First-principles data

formula & symmetry & case & method & remark & result \\
\hline
cristobalite-type BAsO$_4$ & - & ε$_{biax}$ = -2.4% in the (110) plane & r²SCAN & without LO-TO splitting & highest zone-center phonon 984 cm⁻¹ \\
Zr$_3$N$_2$ & R$\bar{3}$m & under 3 GPa pressure & GGA-PBEsol & doubtful: the average over energy may be far from the value at the Fermi level itself, and can even change the other way & density of states within about 0.2 eV of the Fermi level 0.544 states/eV per atom \\